Calculated properties

C5H5AgClN3O3 (P21212), F_O, crystallographic site 4c, frac. coords. [0.13, 0.4, 0.53] by r²SCAN+rVV10 with HSE06 band edges → unpaired electrons (charge +1) 0.00, unpaired electrons (charge 0) 1, unpaired electrons (charge -1) 0.00